Computed values

| Formula | Symmetry | Case | experiment | Method | Result |
|---|---|---|---|---|---|
| Fe8Ga | I4/mmm, no. 139 | - | - | r2SCAN+rVV10 | calculated energy band gap 0.0 eV |
| Sr2ScGaO5 | Ima2 | (010) surface | - | r2SCAN meta-GGA | ionization potential (IP) 5.9 eV |
| CoNi3Si4 | P21/m | interstitial B | - | r2SCAN meta-GGA | binding energy of an extra boron atom to the host lattice -1.38 eV; lattice volume expansion due to a single boron interstitial 4.7 Å^3; net spin moment change of the simulation cell after inserting one boron atom 0.00 Bohr magnetons |
| Dy4InSe3 | I4/mmm | - | - | r2SCAN+rVV10 | enthalpy of formation -1.7 eV per atom |
| MgZn2As2 | P-3m1, no. 164 | (0001) surface plane | - | r2SCAN+rVV10 | surface energy per unit area 0.7 J/m^2 |
| ZnBeO2 | Pna21 | - | - | HSE06 hybrid DFT | total magnetic moment per atom 0.0 μB/atom |
| Sc3C4 | P4/mnc, no. 128 | - | - | revTPSS | total magnetic moment per atom 0.0 μB/atom |
| Zn5SeS4 | I-4 | - | - | r2SCAN meta-GGA | total magnetic moment per atom 0.0 μB/atom |
| trinickel nitride | P6322, no. 182 | C_i defect | - | r2SCAN meta-GGA | binding energy of an extra carbon atom to the host lattice -1.15 eV; lattice volume expansion due to a single carbon interstitial 7.3 Å^3; net spin moment change of the simulation cell after inserting one carbon atom 0.00 Bohr magnetons |
| In3PS3 | Pmn21, no. 31 | (001) surface plane | - | r2SCAN+rVV10 | surface energy per unit area 0.7 J/m^2 |
| Ag8BiGa7Te8S8 | P1, no. 1 | - | - | HSEsol | atomic volume 26 Å^3/atom |
| Ba15MgSn8O32 | Cm | - | - | r2SCANh | atomic volume 16 Å^3/atom |
| ytterbium dichloride | Pbca, no. 61 | - | density = 5.27 g/cm³ | r2SCAN meta-GGA | ρ 5.44 g/cm^3; decomposition energy ΔEd (compound minus competing phases) -20 meV atom⁻¹; energy of cohesion 4.16 eV per atom |
| Ti2W | C2/m | - | - | r2SCAN meta-GGA | total magnetic moment per atom 0.0 μB/atom |
| Dy5Si2BO13 | Pm, no. 6 | - | - | the study of doping limits (r2SCAN, against HSE06's band edges) | E_CBM − E_pin for n-type doping 2.40 eV; p-type doping limit above the VBM 2.09 eV |
| Bi2Mn13Al4Si2O28 | C2/m | - | - | r2SCAN+U | bulk modulus K 140 GPa |